compound; space group; method; remark; atomic volume [Å³ per atom]
Cu3NiV4O14; P1; MACE-MPA-0 (machine-learned potential); -; 14
Li2SiF6; P321; r2SCAN+D3(BJ); -; 9
Fr4Zn2Cd2Sb3As; Imm2; DFT (PBEsol); -; 37
As8Cd3Hg; C222; DFT (r2SCAN); -; 26
As3CrMoP; Cm; r2SCAN+rVV10; -; 15
BaSr2V3O9; P-3m1; DFT (r2SCAN); doubtful: the cells may be in different spin or electronic states, so their differences needn't come from the stated change; 12
P3Ru; P-1; r2SCAN+D3(BJ); -; 15
AlLaPb2; P-3m1; DFT (PBEsol); -; 29
BeS2Se2Zn3; Cmm2; hybrid DFT (HSE06); -; 20
Pd3Au2Al; Cmmm; PET-OMat-S (machine-learned potential); -; 16
Cd2CsP2Rb; P-3m1; DFT (LDA); -; 29
TiTa4Mn5; P4/mmm; DFT (PBEsol); -; 14